Within the study of a defect in DD-RSH-CAM (with r2SCAN's lattice and size correction), a H_i center in Mg31Zn8RuO40 [P4/m] is found to have an EC − ED (DD-RSH-CAM) of 1.95 eV, a DD-RSH-CAM acceptor ionisation energy of the defect, measured from the valence band edge of 3.12 eV, a DD-RSH-CAM depth of the defect's deepest level from the nearer band edge of 1.95 eV and a ΔE_form(H_i, q = +1, EF = E_VBM) from DD-RSH-CAM with a H2(g) reservoir of 1.05 eV.
Within the study of a defect (r2SCAN+rVV10, against HSE06's band edges), a C_N center in ordered HfNI0.5Br0.5 [P21/m] is found to have a mid-gap defect formation energy in the most favourable chemical-potential limit of 2.02 eV.
Within DFT (r2SCAN), BaPr2Lu2O7 [P21] (remark: 4f levels left out) is found to have a calculated Eg^dir of 4.37 eV.
Within DFT (r2SCAN), Ca15OsO16 [Cmmm] is found to have a volume of 13.4 Å³ per atom.
SnPO4 [C2] was studied in DFT (r2SCAN), where its EST (electron) equals 0.91 eV, its electron polaron level depth (E_CBM − ε_pol) equals 2.74 eV and its depth of the self-trapped electron level on Sn equals 2.74 eV.
Within DFT (r2SCAN), La2PtGe [P21/m] is found to have a volume of 26.8 Å³ per atom.
Al23SnB8N32 [P1] was studied in a fit to the RPA's screening (on r2SCAN's bands), where its screening parameter μ equals 1.38 Å⁻¹.
the La3SnC (001) surface [Pnma] was studied in DFT (r2SCAN), where its specific surface energy equals 0.82 J m⁻².
alumina [R-3] was studied in DFT (r2SCAN), where its formation energy from the elements equals -3.22 eV per atom. In the lab, Al2O3 (phase not stated) shows a formation enthalpy of -1676 kJ/mol, or -3.474 eV/atom (298.15 K).
LiZn2Ta2F15 [R-3c] was studied in G0W0 with the Bethe-Salpeter equation (from r2SCAN), where its calculated Eg^opt (G0W0+BSE) equals 7.39 eV, its energy of the lowest-lying direct excitonic state at the G₀W₀+BSE level equals 7.40 eV and its calculated electron–hole binding energy counted in the optical gap E_opt equals 1.50 eV.
Within HSEsol, Cu16Zn7InSn8NTe7Se24 [Cm] is found to have a magnetic moment of 0.00 Bohr magnetons per atom.
the RbTiO3 (02-1) surface [P-1] was studied in DFT (r2SCAN), where its specific surface energy equals 0.39 J m⁻².
Within DFT (r2SCAN), barium aluminum tantalate [R-3m] is found to have a formation energy from the elements of -3.27 eV per atom.
MgAl2Te4 [Pc] was studied in hybrid DFT (HSE06), where its calculated VBM–CBM gap equals 2.76 eV.
Within DD-RSH-CAM, as a correction to r2SCAN+rVV10, the Cs2NaLi4SbTe2 (001) surface [I4/mmm] is found to have a DD-RSH-CAM ionization potential of 1.72 eV and an EA (DD-RSH-CAM) of -0.68 eV.
The (100) surface of BaTeSe2 [P-421m] was studied in r2SCAN+rVV10 (remark: about 1.3 eV less on a face of like energy), where its ionisation energy I at the semilocal level equals 5.66 eV and its electron affinity (semilocal DFT) equals 4.32 eV.